DFT results

Formula & System & Functional & Remark & Average phonon-defect scattering rate at 0.5 THz due to force-constant changes only [ns⁻¹] & Average phonon-defect scattering rate at 1 THz due to force-constant changes only [ns⁻¹] \\
\hline
zincite (zinc oxide) & zinc-site barium (Ba_Zn), neutral charge state, defect density 1×10²⁰ cm⁻³ & HSE06 (partly with r2SCAN force constants) + T-matrix and Boltzmann transport & the same calculation in r2SCAN missed its lab check; the longest shear waves are probably too slow & 0.097 & 1.8 \\